Simulation summary

* LaMoO3 (space group Pnma): r2SCAN+U density ρ 6.98 g/cc, energy relative to competing phases -72 meV/atom